Computed values

| Formula | Functional | Smallest bond length between Si of the adsorbate and Cu of the surface [Å] | Longest C-H bond length in the adsorbate [Å] | Intra-adsorbate C–C bond length [Å] | C–Si bond length in the adsorbate [Å] |
|---|---|---|---|---|---|
| SiCHCH2 adsorbed on Cu(111) | rev-vdW-DF2 | 2.26 | 1.10 | 1.34 | 1.85 |